Calculated properties

With HSE, we obtain for Mg$_3$Pb$_4$S$_3$Se$_4$ [R3m, No. 160] (+1.12% shear strain between [11-20] and [0001]) a computed smallest direct gap of 1.385 eV.

With PBE0, we obtain for MgGaSiN$_3$ [Cc, No. 9] (+2% biaxial strain in the (001) plane, other dimensions held) a computed smallest direct gap of 5.415 eV.

Calculations on Li$_2$MgBr$_4$ [Cmmm, No. 65] (+1.6% uniaxial strain along [010], other dimensions held) with HSE yield a computed smallest direct gap of 5.812 eV, a strain energy of 0.589 meV atom⁻¹ and a uniaxial stress (+ tensile, − compressive) of 0.491 GPa.

Calculations on monoclinic TaInP2O8 [#12] with r²SCAN yield a computed smallest direct gap of 2.855 eV.